First-principles data

Cu1 F6 Li1 Na1 in P312 | DFT-PBEsol | formation enthalpy: -1.92 eV atom⁻¹
(001) O4 W1 Zn2 surface in C2/c, film thickness 10.8 Å | DFT-HSE06 (remark: doubtful: this method may have relaxed the cell to another structure than the given one) | ionization potential (IP): 5.12 eV
Ga4 S1 Se3 in Pmc21 | r2SCAN+D3(BJ) | cell volume per atom: 23.9 A^3/atom
Cu3 Ir1 Rh3 in P63/m, Vac_Cu^0, 28-atom host supercell | DFT-r2SCAN | average outward movement of the atoms coordinating the defect site: -0.020 Å | maximum host-atom displacement: 0.041 Å